Simulation summary

Ba2SrIn [No. 123], substitutional Sn on the In site, 25% Sn-doped | DFT-PBEsol | density of states within about 0.4 eV of the Fermi level 1.136 states/eV per atom